First-principles data

| Crystal | Space group | Method | Result |
|---|---|---|---|
| Mg3Dy | P63/mmc, #194 | DFT (PBE) | bulk modulus B0 40 GPa |
| Sn2K2S5 | C2/c, #15 | DFT (r2SCAN) | magnetization M 0.00 μB per atom |